bare NiSi(010), in the setting Pnma, whose b is the shortest axis versus amorphous SiO2 with 4.1 OH per nm², initial uptake of tricarbonyl(trimethylenemethane)ruthenium with no inhibitor, gas-phase precursor at a pressure of 10 Pa by transition-state theory on rev-vdW-DF2//r²SCAN+rVV10 (no better than guessing on published processes) (remark: this method missed its lab check on sticking probabilities; first steps on ideal surfaces, not a film's selectivity; one patch of a glass that a learned potential made; the reference surface relaxed to a lower form; the slab has a lower form; this approach missed its lab check on selectivity; uptake on NiSi(010) may be too high) => log10 of the uptake rate on NiSi(010) over that on SiO2 (150 °C) 8.7